MoP (space group P-6m2), Mn migration by the vacancy mechanism, on P's site, paired with a vacancy of P, rich limits set by the pure elements or spontaneous vacancies, ignoring other compounds by optB86b-vdW on r²SCAN geometries (remark: the same calculation in r2SCAN missed its lab check; an upper bound; diffusion in real samples may be far faster) => Ea for diffusion, equilibrium cv, Mo-rich 3.55 eV, Ea for diffusion, equilibrium cv, P-rich 4.92 eV
RhAl (space group Pm-3m), vacancy-mediated Ta diffusion, Al sublattice, paired with V_Al, rich limits at the elemental references or the onset of spontaneous vacancy formation, other compounds not considered by DFT (r2SCAN) (remark: this method missed its lab check; may not be converged with the cell's size; diffusion in real samples may be far faster) => Ea for diffusion, equilibrium cv, Rh-rich 3.24 eV, Ea for diffusion, equilibrium cv, Al-rich 5.02 eV
ZrC (space group Fm-3m), Ge migration by the vacancy mechanism, on C's site, paired with a vacancy of C, rich limits set by the pure elements or spontaneous vacancies, ignoring other compounds by DFT (r2SCAN) (remark: this method missed its lab check; diffusion in real samples may be far faster) => Ea for diffusion, equilibrium cv, Zr-rich 2.92 eV, Ea for diffusion, equilibrium cv, C-rich 4.07 eV
MoC (space group P-6m2), vacancy-mediated Os diffusion, Mo sublattice, paired with V_Mo, rich limits at the elemental references or the onset of spontaneous vacancy formation, other compounds not considered by RPBE on r²SCAN geometries (remark: the same calculation in r2SCAN missed its lab check; diffusion in real samples may be far faster) => Ea for diffusion, equilibrium cv, Mo-rich 8.59 eV, Ea for diffusion, equilibrium cv, C-rich 8.23 eV
Ru2Al3 (space group I4/mmm), vacancy-mediated Rh diffusion, Ru sublattice, paired with V_Ru, rich limits at the elemental references or the onset of spontaneous vacancy formation, other compounds not considered by DFT (r2SCAN) (remark: this method missed its lab check; an upper bound; diffusion in real samples may be far faster) => Ea for diffusion, equilibrium cv, Ru-rich 5.80 eV, Ea for diffusion, equilibrium cv, Al-rich 3.89 eV
TaC (space group Fm-3m), vacancy-mediated Ir diffusion, C sublattice, paired with V_C, rich limits at the elemental references or the onset of spontaneous vacancy formation, other compounds not considered by optB86b-vdW on r²SCAN geometries (remark: the same calculation in r2SCAN missed its lab check; diffusion in real samples may be far faster) => Ea for diffusion, equilibrium cv, Ta-rich 2.90 eV, Ea for diffusion, equilibrium cv, C-rich 3.49 eV